Computed values

Li2SbNbS6 (R-3) | SevenNet-l3i5 (machine-learned potential) (remark: without LO-TO splitting) | ω_max(Γ): 343 cm-1
V2Re3CoGa2 (R3m) | PBE | DOS within ~0.2 eV of EF: 0.625 states/eV per atom